Simulation summary

orthorhombic Ga$_2$GeSbAs [No. 44] by a fit to the RPA's screening (on r2SCAN's bands) => range-separation parameter μ 1.17 Å⁻¹
orthorhombic MgSi$_3$C$_2$N$_2$ [No. 31] by a fit to the RPA's screening (on r2SCAN's bands) => range-separation parameter μ 1.41 Å⁻¹
cubic ordered In$_{0.25}$Al$_{0.75}$Sb [No. 215] by a fit to the RPA's screening (on r2SCAN's bands) => range-separation parameter μ 1.12 Å⁻¹
orthorhombic SiOSe [No. 24] by a fit to the RPA's screening (on r2SCAN's bands) => range-separation parameter μ 1.22 Å⁻¹